Relaxed structures from a DFT study of the reaction Si-N + CH3OH → Si-OCH3 + H-N of one molecule with one Si-N bond in amorphous SiOCN with 11% H (modelled as Si40O40N18C10H14)

They can include metastable forms, forms that only their symmetry keeps from distorting, and reference structures, such as a clean host or a free molecule. Many lattices were held, and may come from another functional. Learned potentials proposed many of the starting structures, and made any amorphous part.

A cell of the film with the gas or its products, at a minimum along the reaction's path (11 C, 18 H, 18 N, 41 O and 40 Si atoms), relaxed in r2SCAN+rVV10:
128
Lattice="11.8071 -0.0246 -0.1788 -0.0242 11.4162 0.0065 -0.1796 0.0069 11.4107" pbc="T T T"
Si 5.292 6.139 0.031
O 10.665 7.309 -0.022
O 5.984 7.65 0.001
Si 10.123 10.061 -0.049
C 0.816 0.73 0.097
C 2.342 3.413 0.125
Si 7.779 4.679 0.39
C 3.42 6.516 0.422
Si 9.091 7.486 0.37
Si 10.851 3.844 0.535
H 3.934 10.533 0.61
N 1.631 9.294 0.701
C 4.373 9.542 0.707
O 4.108 1.215 0.828
N 6.188 5.019 1.114
Si 1.363 2.264 1.168
Si 3.048 8.36 1.194
C 9.237 4.199 1.415
Si 2.747 5.047 1.393
H 5.229 9.588 1.391
Si 0.772 10.613 1.426
N 10.927 9.973 1.467
O 0.025 3.019 1.739
H 9.092 3.233 1.921
N 9.26 7.655 2.06
H 9.309 4.957 2.197
H 0.439 5.414 2.299
Si 3.952 1.585 2.395
O 2.395 2.14 2.46
Si 5.488 4.176 2.484
O 3.954 4.696 2.457
O 5.234 2.549 2.623
H 8.423 7.804 2.62
Si 10.555 8.696 2.56
C 1.454 5.497 2.676
O 2.811 8.041 2.769
O 1.35 11.037 2.894
O 0.136 7.937 2.962
H 10.677 5.874 3.163
Si 1.532 7.214 3.354
O 3.882 0.367 3.458
H 1.539 4.746 3.47
H 8.343 1.52 3.758
N 6.467 4.361 3.853
H 9.321 2.975 3.953
O 9.981 9.21 3.995
H 6.773 5.307 4.077
Si 2.393 11.402 4.141
C 10.474 5.53 4.17
O 11.132 4.294 4.348
H 9.38 5.447 4.277
C 8.634 2.3 4.479
H 1.71 2.24 4.633
H 10.826 6.306 4.864
O 10.475 0.188 4.997
Si 7.134 3.261 5.021
O 1.658 7.467 4.966
O 2.615 10.01 4.96
C 1.755 1.334 5.253
H 10.999 4.031 5.272
Si 10.52 10.012 5.28
H 0.703 1.061 5.399
Si 9.621 1.379 5.739
O 6.077 2.243 5.744
Si 1.677 8.924 5.699
H 8.915 7.477 5.797
O 0.197 9.555 5.789
O 7.643 4.304 6.129
H 0.777 6.251 6.253
N 8.157 7.004 6.279
O 9.556 9.659 6.534
O 10.74 2.213 6.614
O 8.581 0.636 6.753
O 10.023 4.943 6.808
Si 2.392 1.883 6.933
Si 8.473 5.417 6.894
N 6.889 9.693 7.007
O 3.952 1.514 7.093
O 2.416 3.511 7.101
N 0.807 5.653 7.07
Si 5.507 1.898 7.225
O 5.655 7.275 7.196
Si 7.112 7.986 7.235
O 2.162 8.625 7.187
O 3.639 5.829 7.326
Si 8.394 10.534 7.275
Si 2.274 5.024 7.658
Si 11.283 5.118 7.807
O 4.133 10.227 7.821
O 6.131 0.582 7.941
Si 11.576 2.08 8.021
Si 5.71 10.443 8.111
N 1.279 1.269 8.163
O 5.877 3.149 8.184
Si 4.663 6.632 8.319
O 8.01 5.291 8.431
Si 2.948 9.28 8.427
N 0.045 3.693 8.822
O 10.723 6.193 8.905
N 7.645 7.84 8.885
O 8.558 10.427 8.887
O 10.727 1.104 9.004
N 2.178 5.236 9.385
C 3.766 7.928 9.356
N 1.835 10.15 9.447
Si 7.369 6.301 9.527
Si 5.904 3.836 9.641
C 5.582 5.653 9.643
Si 1.7 0.444 9.684
Si 7.694 9.32 9.737
N 6.033 9.849 9.718
O 3.152 1.157 9.892
Si 2.517 6.761 10.148
Si 1.082 4.189 10.21
N 0.96 7.507 10.185
O 11.124 9.719 10.246
Si 11.391 6.505 10.351
O 4.801 3.08 10.543
O 7.282 3.668 10.543
Si 0.85 9.176 10.505
Si 10.71 1.185 10.628
Si 4.944 8.829 10.601
O 10.241 2.706 10.884
Si 3.542 2.249 11.019
N 8.079 6.188 11.083
O 9.548 0.205 11.166
N 8.552 9.078 11.181
N -0.097 5.005 11.252

A cell of the film with the gas or its products, at a minimum along the reaction's path (11 C, 18 H, 18 N, 41 O and 40 Si atoms), relaxed in r2SCAN+rVV10:
128
Lattice="11.8071 -0.0246 -0.1788 -0.0242 11.4162 0.0065 -0.1796 0.0069 11.4107" pbc="T T T"
O 10.602 7.413 -0.06
Si 10.076 10.184 -0.113
Si 5.244 6.241 -0.008
O 5.922 7.755 -0.037
C 0.773 0.818 0.051
C 2.286 3.51 0.098
Si 9.026 7.617 0.319
Si 7.733 4.801 0.364
C 3.356 6.611 0.382
Si 10.814 3.933 0.495
N 1.567 9.363 0.633
H 3.856 10.619 0.58
O 4.098 1.309 0.722
C 4.304 9.633 0.675
Si 1.321 2.327 1.121
N 6.14 5.134 1.088
Si 2.976 8.444 1.149
Si 2.666 5.143 1.343
C 9.216 4.325 1.39
H 5.156 9.686 1.365
N 10.884 10.079 1.404
Si 0.738 10.694 1.363
O -0.016 3.101 1.708
H 9.052 3.366 1.902
N 9.16 7.807 2.014
H 9.333 5.094 2.167
Si 3.949 1.637 2.295
O 2.384 2.179 2.385
Si 5.41 4.286 2.439
O 3.872 4.785 2.394
H 0.344 5.358 2.438
H 8.308 7.99 2.54
Si 10.473 8.827 2.514
O 5.19 2.649 2.558
C 1.386 5.564 2.673
O 2.696 8.111 2.715
O 1.385 11.047 2.82
O -0.003 7.969 2.912
O 3.947 0.345 3.271
Si 1.412 7.299 3.304
H 1.677 4.867 3.466
H 8.094 1.635 3.609
N 6.311 4.515 3.848
H 9.093 3.075 3.859
O 9.949 9.431 3.929
Si 2.506 11.345 4.028
H 6.608 5.461 4.078
H 11.543 2.55 4.268
C 8.405 2.382 4.353
H 1.884 2.119 4.457
H 0.74 3.982 4.845
O 2.682 9.946 4.844
O 1.515 7.548 4.92
Si 6.968 3.382 4.979
O 10.406 0.396 5.072
C 1.905 1.244 5.117
H 0.846 0.962 5.171
C -0.059 3.334 5.208
H 10.864 3.919 5.204
Si 10.488 10.199 5.239
Si 1.627 9.015 5.633
Si 9.283 1.458 5.682
O 5.899 2.402 5.72
O 0.196 9.771 5.678
H 8.871 7.586 5.77
O 7.621 4.379 6.061
H 0.793 6.362 6.187
N 8.08 7.1 6.185
O 8.16 0.536 6.388
O 0.382 2.739 6.42
O 9.524 9.75 6.474
O 10.007 5.199 6.661
Si 2.211 1.999 6.823
Si 8.418 5.524 6.807
O 9.955 2.286 6.889
N 6.765 9.716 6.938
N 0.812 5.782 7.022
O 3.799 1.615 7.087
O 5.621 7.3 7.148
O 2.059 8.713 7.139
Si 8.259 10.55 7.14
Si 5.344 1.993 7.199
O 2.508 3.64 7.203
Si 7.045 8.044 7.178
O 3.604 6.005 7.272
Si 2.291 5.174 7.626
Si 11.396 2.091 7.71
Si 11.233 5.32 7.694
O 4.052 10.289 7.738
O 6 0.665 7.877
Si 5.622 10.52 8.04
N 1.159 1.326 8.097
H 0.888 3.678 8.108
O 5.809 3.219 8.168
Si 4.632 6.742 8.302
O 7.988 5.388 8.361
Si 2.87 9.37 8.368
N 0.055 3.802 8.713
N 7.608 7.932 8.823
O 8.457 10.543 8.758
O 10.718 1.188 8.935
O 10.659 6.279 8.871
C 3.708 8.032 9.315
N 2.128 5.348 9.353
N 1.782 10.248 9.396
Si 7.34 6.392 9.469
Si 1.62 0.553 9.594
Si 5.859 3.934 9.605
C 5.547 5.755 9.605
Si 7.636 9.432 9.653
N 5.966 9.936 9.654
O 3.06 1.299 9.81
Si 2.461 6.877 10.11
N 0.895 7.607 10.117
Si 1.056 4.32 10.225
O 11.067 9.817 10.179
Si 11.332 6.618 10.315
Si 0.791 9.279 10.438
Si 10.689 1.289 10.534
O 4.733 3.227 10.518
O 7.235 3.78 10.523
Si 4.883 8.936 10.562
O 10.249 2.829 10.798
Si 3.486 2.356 10.946
N 8.032 6.3 11.037
O 9.512 0.328 11.092
N 8.503 9.203 11.1
N -0.145 5.115 11.215

A cell of the film after the reaction (11 C, 18 H, 18 N, 41 O and 40 Si atoms), relaxed in r2SCAN+rVV10:
128
Lattice="11.8071 -0.0246 -0.1788 -0.0242 11.4162 0.0065 -0.1796 0.0069 11.4107" pbc="T T T"
Si 10.161 10.156 -0.098
Si 5.325 6.213 0.009
O 10.686 7.393 -0.025
O 6.003 7.726 -0.014
C 0.859 0.794 0.085
C 2.354 3.472 0.106
Si 9.105 7.593 0.341
Si 7.814 4.782 0.385
C 3.436 6.577 0.392
Si 10.898 3.92 0.555
H 3.946 10.594 0.614
N 1.653 9.347 0.651
C 4.39 9.605 0.704
O 4.182 1.293 0.769
N 6.223 5.11 1.109
Si 1.403 2.301 1.153
Si 3.057 8.419 1.166
C 9.291 4.314 1.428
Si 2.748 5.115 1.356
H 5.24 9.648 1.395
N 10.963 10.054 1.423
Si 0.82 10.671 1.39
O 0.07 3.08 1.75
H 9.12 3.358 1.945
N 9.237 7.78 2.036
H 9.395 5.088 2.202
Si 4.027 1.618 2.341
O 2.465 2.169 2.419
O 3.954 4.75 2.404
Si 5.495 4.259 2.464
H 0.427 5.334 2.457
Si 10.554 8.798 2.532
O 5.275 2.623 2.602
H 8.387 7.969 2.563
C 1.47 5.539 2.685
O 2.778 8.082 2.73
O 1.458 11.027 2.85
O 0.08 7.943 2.929
O 4.014 0.329 3.318
Si 1.495 7.272 3.322
H 1.765 4.842 3.477
H 8.212 1.618 3.631
H 9.199 3.063 3.898
N 6.404 4.488 3.868
O 10.027 9.395 3.949
H 6.71 5.433 4.093
Si 2.571 11.322 4.07
C 8.512 2.361 4.383
H 11.625 2.544 4.368
H 1.921 2.075 4.488
H 0.9 3.943 4.818
O 1.598 7.505 4.939
O 2.748 9.912 4.867
Si 7.064 3.354 5.002
O 10.496 0.357 5.082
C 1.974 1.217 5.167
H 11.042 3.995 5.237
H 0.919 0.926 5.263
C 0.086 3.362 5.252
Si 10.567 10.162 5.26
Si 9.403 1.439 5.707
O 6 2.373 5.747
Si 1.703 8.971 5.659
O 0.268 9.718 5.708
H 8.92 7.578 5.776
O 7.711 4.356 6.082
H 0.863 6.225 6.17
N 8.127 7.091 6.187
O 8.281 0.543 6.45
O 0.551 2.828 6.481
O 9.595 9.724 6.492
O 10.081 5.243 6.655
Si 8.488 5.524 6.813
Si 2.334 2.016 6.853
O 10.121 2.281 6.872
N 0.89 5.713 7.049
N 6.848 9.71 6.962
O 3.906 1.548 7.11
Si 5.44 1.963 7.225
O 2.727 3.626 7.167
O 5.682 7.297 7.171
Si 7.109 8.036 7.195
O 2.144 8.68 7.163
Si 8.346 10.538 7.169
O 3.648 6.008 7.313
Si 2.367 5.104 7.641
Si 11.56 2.16 7.724
Si 11.294 5.326 7.709
O 4.139 10.262 7.764
O 6.103 0.644 7.917
Si 5.705 10.504 8.069
N 1.291 1.379 8.151
O 5.897 3.193 8.194
Si 4.699 6.724 8.322
O 8.08 5.371 8.374
Si 2.952 9.346 8.388
N 11.652 3.792 8.667
N 7.682 7.911 8.837
O 8.546 10.515 8.787
O 10.742 6.316 8.881
O 10.845 1.235 8.955
H 10.817 3.683 9.271
C 3.783 8.01 9.345
N 2.174 5.303 9.36
N 1.856 10.234 9.403
Si 7.42 6.37 9.482
Si 1.723 0.541 9.616
Si 5.938 3.91 9.628
C 5.628 5.731 9.621
Si 7.717 9.406 9.674
N 6.047 9.911 9.681
O 3.184 1.235 9.856
Si 2.534 6.84 10.122
N 0.981 7.585 10.146
Si 1.12 4.286 10.23
O 11.151 9.79 10.196
Si 11.412 6.607 10.339
O 4.814 3.208 10.549
O 7.32 3.76 10.543
Si 0.878 9.261 10.455
Si 10.787 1.261 10.554
Si 4.964 8.911 10.587
O 10.317 2.801 10.862
Si 3.575 2.322 10.976
O 9.603 0.3 11.092
N 8.116 6.276 11.051
N 8.586 9.177 11.12
N -0.076 5.094 11.24

A cell of the film with the gas or its products, at a minimum along the reaction's path (11 C, 18 H, 18 N, 41 O and 40 Si atoms), relaxed in r2SCAN+rVV10:
128
Lattice="11.8071 -0.0246 -0.1788 -0.0242 11.4162 0.0065 -0.1796 0.0069 11.4107" pbc="T T T"
Si 9.966 10.163 -0.147
C 0.664 0.834 0.004
C 2.181 3.521 0.016
Si 8.94 7.588 0.237
Si 7.623 4.783 0.259
C 3.265 6.615 0.316
Si 10.704 3.953 0.398
H 3.776 10.634 0.509
N 1.474 9.386 0.603
C 4.218 9.645 0.606
O 3.932 1.313 0.723
N 6.042 5.118 1.006
Si 1.206 2.373 1.065
Si 2.897 8.46 1.091
C 9.11 4.368 1.28
Si 2.602 5.147 1.284
H 5.074 9.69 1.29
Si 0.619 10.71 1.326
N 10.774 10.067 1.368
O 11.674 3.12 1.457
H 8.985 3.493 1.931
H 9.231 5.261 1.902
N 9.138 7.73 1.922
H 0.309 5.523 2.176
Si 3.795 1.692 2.288
O 2.24 2.26 2.359
Si 5.34 4.272 2.371
O 3.808 4.794 2.351
O 5.094 2.644 2.493
H 8.32 7.776 2.523
Si 10.405 8.783 2.453
C 1.314 5.6 2.578
O 2.672 8.14 2.668
O -0.004 8.035 2.847
O 1.201 11.141 2.791
H 10.623 5.886 3.017
Si 1.39 7.325 3.256
O 3.725 0.484 3.36
H 1.405 4.838 3.362
H 8.214 1.699 3.642
H 8.495 5.124 3.576
N 6.305 4.46 3.762
H 9.175 3.142 3.916
O 9.82 9.276 3.89
Si 2.263 0.095 4.034
C 10.363 5.616 4.035
H 6.429 5.416 4.096
O 8.954 5.696 4.211
H 10.761 4.628 4.294
C 8.486 2.446 4.405
H 1.576 2.353 4.531
H 10.797 6.354 4.709
O 10.27 0.281 4.848
O 1.501 7.588 4.867
O 2.469 10.124 4.864
Si 6.955 3.366 4.961
C 1.593 1.444 5.147
Si 10.344 10.107 5.165
H 0.535 1.185 5.279
H 8.284 7.37 5.29
Si 9.463 1.473 5.64
O 5.91 2.306 5.636
Si 1.515 9.049 5.597
O 0.04 9.691 5.661
O 7.366 4.394 6.112
H 0.659 6.414 6.204
N 7.987 7.128 6.227
O 9.408 9.787 6.441
O 10.606 2.263 6.505
O 8.408 0.75 6.649
O 9.842 4.979 6.672
Si 8.311 5.516 6.747
Si 2.239 1.965 6.833
N 0.657 5.677 6.9
N 6.73 9.813 6.906
O 3.791 1.562 6.963
O 2.311 3.587 7.032
Si 5.335 1.98 7.123
O 5.452 7.452 7.107
Si 6.941 8.106 7.143
O 1.983 8.741 7.091
O 3.475 5.942 7.213
Si 8.237 10.645 7.176
Si 2.125 5.109 7.547
Si 11.116 5.168 7.637
O 3.973 10.324 7.723
O 5.97 0.688 7.864
Si 11.427 2.154 7.912
Si 5.55 10.546 8.013
N 1.129 1.344 8.056
O 5.665 3.241 8.08
Si 4.495 6.747 8.213
O 7.893 5.42 8.314
Si 2.787 9.382 8.329
N -0.098 3.771 8.695
O 10.603 6.275 8.735
N 7.478 7.953 8.785
O 8.396 10.541 8.789
O 10.581 1.186 8.906
N 2.023 5.341 9.271
C 3.6 8.031 9.261
Si 7.22 6.403 9.4
N 1.685 10.252 9.359
Si 5.735 3.939 9.529
C 5.427 5.758 9.524
Si 1.554 0.543 9.583
Si 7.533 9.431 9.635
N 5.872 9.955 9.621
O 3.001 1.273 9.781
Si 2.357 6.863 10.042
Si 0.927 4.288 10.083
N 0.804 7.612 10.065
O 10.973 9.832 10.149
Si 11.234 6.601 10.189
O 7.124 3.768 10.42
Si 0.693 9.276 10.406
Si 10.56 1.277 10.527
O 4.648 3.195 10.464
Si 4.786 8.931 10.499
O 10.09 2.799 10.775
Si 3.384 2.357 10.916
N 11.553 5.085 10.939
N 7.914 6.293 10.963
O 9.395 0.309 11.076
N 8.393 9.187 11.079
O 10.32 7.418 11.214
Si 4.961 6.247 11.328
O 5.644 7.758 11.312

A cell of the film with the gas or its products, at a minimum along the reaction's path (11 C, 18 H, 18 N, 41 O and 40 Si atoms), relaxed in r2SCAN+rVV10:
128
Lattice="11.8071 -0.0246 -0.1788 -0.0242 11.4162 0.0065 -0.1796 0.0069 11.4107" pbc="T T T"
O 10.488 7.422 -0.146
C 2.165 3.527 0.001
Si 8.914 7.602 0.245
Si 7.601 4.794 0.268
C 3.242 6.63 0.299
Si 10.675 3.958 0.412
H 3.756 10.647 0.485
N 1.453 9.408 0.577
C 4.195 9.657 0.582
O 3.932 1.329 0.705
Si 1.186 2.378 1.044
N 6.01 5.134 0.991
Si 2.871 8.475 1.071
C 9.06 4.312 1.293
Si 2.568 5.162 1.27
H 5.051 9.704 1.268
N 10.749 10.091 1.342
Si 0.596 10.728 1.301
O 11.656 3.108 1.436
H 8.915 3.345 1.795
N 9.081 7.776 1.934
H 9.133 5.067 2.079
H 0.259 5.533 2.175
Si 3.775 1.7 2.272
O 2.218 2.254 2.336
O 3.775 4.811 2.334
Si 5.309 4.291 2.361
Si 10.378 8.815 2.434
O 5.056 2.663 2.499
H 8.245 7.924 2.495
C 1.274 5.614 2.552
O 2.635 8.156 2.645
O -0.039 8.057 2.833
O 1.173 11.152 2.77
H 10.473 6.031 3.037
Si 1.354 7.331 3.229
O 3.705 0.481 3.334
H 1.356 4.863 3.346
H 8.173 1.643 3.628
N 6.289 4.475 3.73
H 9.146 3.102 3.838
O 9.808 9.325 3.872
Si 2.24 0.102 4.01
H 6.591 5.422 3.957
C 10.274 5.683 4.043
O 10.925 4.443 4.209
H 9.18 5.605 4.153
C 8.46 2.419 4.356
H 1.537 2.358 4.51
H 10.634 6.453 4.741
O 1.477 7.585 4.841
O 2.437 10.127 4.837
O 10.297 0.303 4.873
Si 6.956 3.376 4.898
C 1.58 1.451 5.128
H 10.805 4.182 5.135
Si 10.344 10.127 5.157
H 0.527 1.18 5.274
Si 9.445 1.494 5.615
O 5.901 2.355 5.619
Si 1.5 9.041 5.575
H 8.736 7.591 5.673
O 0.02 9.673 5.671
O 7.461 4.419 6.008
H 0.6 6.37 6.132
N 7.978 7.117 6.156
O 9.377 9.772 6.409
O 10.566 2.326 6.489
O 8.404 0.75 6.628
O 9.844 5.055 6.683
Si 2.217 1.997 6.809
Si 8.294 5.53 6.771
N 0.628 5.76 6.941
N 6.711 9.807 6.882
O 3.777 1.626 6.969
O 2.244 3.624 6.98
Si 5.332 2.012 7.102
O 5.477 7.389 7.073
Si 6.934 8.099 7.112
O 1.987 8.737 7.062
Si 8.216 10.648 7.15
O 3.461 5.944 7.202
Si 2.096 5.137 7.534
Si 11.105 5.229 7.681
O 3.955 10.341 7.698
O 5.956 0.696 7.817
Si 11.401 2.194 7.896
N 1.104 1.382 8.039
Si 5.533 10.557 7.987
O 5.701 3.262 8.061
Si 4.485 6.745 8.196
O 7.835 5.405 8.309
Si 2.771 9.394 8.303
N -0.131 3.806 8.698
O 10.547 6.307 8.779
N 7.467 7.954 8.761
O 8.38 10.541 8.761
O 10.552 1.218 8.88
C 3.588 8.042 9.233
N 2 5.351 9.261
N 1.657 10.263 9.322
Si 7.191 6.415 9.404
Si 5.728 3.95 9.518
C 5.404 5.767 9.52
Si 1.524 0.557 9.56
Si 7.516 9.434 9.611
N 5.856 9.962 9.594
O 2.976 1.271 9.768
Si 2.339 6.875 10.025
Si 0.905 4.303 10.086
N 0.782 7.621 10.06
O 10.947 9.832 10.121
Si 11.214 6.618 10.227
O 4.626 3.192 10.418
O 7.106 3.783 10.421
Si 0.672 9.29 10.38
Si 10.533 1.301 10.504
Si 4.767 8.943 10.477
O 10.064 2.821 10.76
Si 3.366 2.363 10.896
N 11.534 5.095 10.949
O 9.37 0.32 11.039
N 7.901 6.303 10.961
N 8.376 9.193 11.056
Si 9.766 10.184 11.236
Si 4.934 6.26 11.318
O 5.626 7.771 11.289
C 0.459 0.852 11.383

A cell of the film with the gas or its products, at a minimum along the reaction's path (11 C, 18 H, 18 N, 41 O and 40 Si atoms), relaxed in r2SCAN+rVV10:
128
Lattice="11.8071 -0.0246 -0.1788 -0.0242 11.4162 0.0065 -0.1796 0.0069 11.4107" pbc="T T T"
Si 10.056 10.231 -0.126
C 2.235 3.508 0.008
O 5.824 7.742 -0.009
C 3.24 6.602 0.323
Si 9.046 7.672 0.315
Si 10.851 3.884 0.363
H 3.783 10.613 0.532
N 1.526 9.355 0.599
C 4.243 9.635 0.635
O 4.006 1.26 0.716
Si 7.825 4.955 0.739
Si 1.306 2.321 1.04
H 9.005 2.826 0.989
Si 2.927 8.431 1.102
C 9.24 3.875 1.216
N 5.924 5.27 1.212
Si 2.52 5.132 1.281
H 5.092 9.697 1.327
Si 0.741 10.722 1.316
N 10.89 10.178 1.379
O -0.011 3.081 1.625
H 6.24 6.033 1.854
N 9.239 7.986 1.953
H 0.19 5.602 2.235
Si 3.858 1.615 2.279
O 2.316 2.184 2.346
H 9.483 3.93 2.271
O 7.928 5.797 2.309
O 3.668 4.731 2.409
O 5.11 2.618 2.508
Si 5.193 4.239 2.543
H 8.421 7.954 2.546
Si 10.509 8.94 2.501
C 1.223 5.619 2.584
O 2.72 8.092 2.679
O 1.331 11.11 2.794
O 0.058 8.127 2.905
H 9.914 5.839 2.995
C 8.882 5.73 3.347
Si 1.406 7.333 3.278
O 3.842 0.418 3.359
H 1.312 4.851 3.363
H 9.026 2.9 3.733
H 7.98 1.521 3.916
H 8.805 4.797 3.908
O 9.942 9.41 3.945
Si 2.382 0.048 4.049
N 6.071 4.448 3.968
H 8.685 6.541 4.05
H 6.327 5.406 4.206
H 1.811 2.332 4.538
C 8.402 2.382 4.463
O 10.377 0.357 4.933
O 1.545 7.582 4.89
O 2.576 10.078 4.875
Si 6.944 3.405 5.064
C 1.777 1.429 5.162
Si 10.468 10.189 5.238
H 0.701 1.235 5.285
Si 1.601 9.036 5.627
Si 9.498 1.518 5.689
O 0.158 9.75 5.736
O 5.983 2.355 5.844
H 8.993 7.624 6.039
O 7.455 4.492 6.129
H 0.727 6.384 6.125
N 8.144 7.131 6.305
O 10.646 2.334 6.523
O 9.515 9.804 6.494
O 9.932 5.049 6.632
O 8.484 0.75 6.71
Si 2.375 1.986 6.86
Si 8.401 5.523 6.888
N 0.749 5.722 6.893
O 2.389 3.616 6.97
N 6.833 9.77 6.979
O 2.093 8.708 7.107
O 3.911 1.622 7.159
O 3.588 5.93 7.236
O 5.622 7.337 7.155
Si 7.063 8.07 7.242
Si 8.323 10.645 7.231
Si 5.463 1.995 7.332
Si 2.211 5.124 7.528
Si 11.215 5.188 7.614
O 4.075 10.302 7.735
Si 11.527 2.164 7.888
O 6.087 0.644 7.957
N 1.245 1.373 8.055
Si 5.644 10.512 8.067
Si 4.606 6.704 8.26
Si 2.885 9.364 8.342
O 5.898 3.171 8.356
O 7.999 5.368 8.455
N 0.001 3.787 8.652
O 10.67 6.26 8.737
O 10.718 1.111 8.838
O 8.476 10.536 8.839
N 7.57 7.917 8.899
N 2.096 5.34 9.257
C 3.691 8.011 9.28
N 1.786 10.254 9.358
Si 1.68 0.55 9.574
C 5.51 5.747 9.613
Si 7.328 6.364 9.566
Si 7.617 9.428 9.693
N 5.947 9.928 9.676
O 3.121 1.301 9.777
Si 5.897 3.953 9.776
Si 2.393 6.867 10.024
N 0.853 7.631 10.017
Si 0.995 4.284 10.062
Si 11.296 6.611 10.193
O 11.048 9.868 10.156
Si 0.759 9.287 10.394
Si 10.738 1.242 10.457
Si 4.841 8.928 10.544
O 10.437 2.81 10.595
O 4.733 3.254 10.66
O 7.16 3.941 10.805
Si 3.464 2.359 10.949
O 9.518 0.384 11.065
N -0.15 5.128 11.123
N 7.988 6.352 11.148
N 8.487 9.257 11.123
O 10.402 7.446 11.22
Si 4.906 6.274 11.328
C 0.634 0.804 11.381

A cell of the film after the reaction (11 C, 18 H, 18 N, 41 O and 40 Si atoms), relaxed in r2SCAN+rVV10:
128
Lattice="11.8071 -0.0246 -0.1788 -0.0242 11.4162 0.0065 -0.1796 0.0069 11.4107" pbc="T T T"
Si 5.075 6.156 -0.051
Si 10.043 10.148 -0.055
O 5.806 7.624 0.024
C 0.766 0.753 0.053
C 2.257 3.458 0.062
Si 9.1 7.553 0.305
Si 10.783 3.893 0.418
C 3.244 6.53 0.365
H 5.522 4.009 0.529
H 3.804 10.547 0.531
C 4.255 9.565 0.65
N 1.517 9.277 0.683
O 4.018 1.237 0.803
Si 7.702 4.959 0.809
Si 1.278 2.291 1.092
N 5.79 4.84 1.092
Si 2.947 8.37 1.152
H 5.103 9.633 1.344
C 9.255 4.123 1.425
Si 2.519 5.102 1.358
N 10.863 10.052 1.448
Si 0.708 10.642 1.397
O -0.032 3.091 1.644
H 9.082 3.05 1.607
N 9.565 7.59 1.923
H 6.955 7.849 2.134
H 0.174 5.736 2.173
O 7.645 5.876 2.34
Si 3.806 1.568 2.365
O 2.267 2.141 2.41
H 9.521 4.563 2.39
H 9.076 6.928 2.529
O 3.632 4.764 2.555
C 1.179 5.631 2.59
Si 10.565 8.781 2.56
O 5.017 2.592 2.662
Si 5.141 4.213 2.695
H 5.727 6.717 2.692
C 6.808 6.948 2.74
O 2.815 8.017 2.734
O 1.288 11.058 2.869
O 0.213 8.224 3.104
H 1.139 4.834 3.343
O 3.795 0.345 3.412
Si 1.495 7.292 3.365
H 8.275 1.755 3.702
H 7.04 7.199 3.784
O 9.875 9.237 3.964
H 9.188 3.208 4.08
N 6.06 4.386 4.088
Si 2.322 11.392 4.126
H 6.318 5.33 4.365
C 8.525 2.451 4.519
H 1.828 2.272 4.638
O 10.332 0.222 4.913
O 2.55 10.009 4.945
O 1.67 7.472 4.983
Si 6.972 3.316 5.125
C 1.77 1.358 5.245
Si 10.426 10.052 5.236
H 0.691 1.19 5.367
Si 9.518 1.411 5.706
Si 1.59 8.946 5.688
O 0.118 9.604 5.73
O 6.029 2.201 5.843
H 8.974 7.484 5.933
H 0.814 6.223 6.123
O 7.437 4.383 6.228
N 8.169 7.008 6.328
O 9.512 9.701 6.529
O 10.693 2.166 6.561
O 9.942 4.871 6.62
O 8.493 0.65 6.729
N 0.806 5.469 6.803
Si 2.403 1.848 6.949
Si 8.437 5.408 6.925
N 6.851 9.666 7.017
O 2.498 3.464 7.146
O 3.948 1.458 7.184
O 5.658 7.24 7.198
O 2.038 8.666 7.192
Si 5.5 1.858 7.334
O 3.601 5.848 7.264
Si 7.106 7.968 7.275
Si 8.334 10.549 7.277
Si 2.256 4.999 7.567
Si 11.265 5.01 7.553
O 4.087 10.199 7.792
Si 11.537 2.031 7.949
O 6.121 0.525 8.004
N 1.242 1.227 8.12
Si 5.662 10.395 8.11
O 5.961 3.065 8.316
Si 4.625 6.615 8.288
Si 2.881 9.286 8.41
O 8.062 5.288 8.505
O 10.789 6.168 8.599
N 0.017 3.658 8.691
O 10.688 1.066 8.944
N 7.608 7.826 8.937
O 8.496 10.428 8.891
N 2.08 5.277 9.282
C 3.707 7.917 9.31
N 1.803 10.168 9.458
C 5.519 5.636 9.63
Si 7.341 6.273 9.595
Si 1.653 0.456 9.665
Si 5.968 3.838 9.735
N 5.968 9.815 9.719
Si 7.639 9.326 9.762
O 3.092 1.205 9.858
N 0.876 7.567 10.049
Si 0.995 4.212 10.098
Si 11.316 6.52 10.082
Si 2.406 6.792 10.059
O 11.058 9.826 10.235
Si 0.755 9.208 10.471
Si 10.667 1.21 10.562
O 4.791 3.068 10.584
Si 4.849 8.824 10.575
O 10.252 2.753 10.742
O 7.209 3.859 10.803
N 11.617 5.04 10.921
O 10.306 7.406 10.901
Si 3.471 2.282 10.994
O 9.48 0.293 11.151
N 7.929 6.296 11.193
N 8.466 9.171 11.242
